Computed values

Ta$_5$Al$_3$C (No. 193) by DFT-r2SCAN => bulk elastic modulus 198 GPa